1. monoclinic Cu2TaO3 [#13]: r2SCAN meta-GGA V/N 13.0 Å^3/atom
2. monoclinic CrTa5N3 [#8]: r2SCAN meta-GGA V/N 12.9 Å^3/atom